MgPt₂Ga (P6₃/mmc), neutral Ga vacancy defect (Vac(Ga)), 32 atoms/cell
functional: OFR2
density of states within about 0.4 eV of the Fermi energy: 0.397 states/eV per atom